First-principles data

When PtTe2Se2 [C2/m] is calculated with r²SCAN+rVV10, the electrons per atom (filled shells, Se 4p) is 4.4 and the band centre from the Fermi level (filled shells, Se 4p) is -3.27 eV.
When SrCa2Ir [Cmcm] is calculated with DFT-r2SCAN, the electrons per atom (filled shells, Ir 5d) is 8.9 and the band centre from the Fermi level (filled shells, Ir 5d) is -1.80 eV.